Calculated properties

- Nb-Fe-Co-Al compound Nb$_3$Fe$_7$CoAl [P3m1], neutral niobium-site vacancy (V$_\text{Nb}$) (next to 12 Fe and 4 Nb), 36-atom cell: HSE06 (remark: not the ground state) density of states within about 0.4 eV of the Fermi level 0.415 states/eV per atom, spin polarisation near the Fermi level 7.35 %, net spin moment of the cell 51.77 μB, largest spin moment on one atom 3.014 μB
- gersdorffite-P213 (NiAsS), neutral sulfur on the arsenic site (S$_\text{As}$), 24-atom cell: r2SCAN+rVV10 density of states within about 0.4 eV of the Fermi level 0.516 states/eV per atom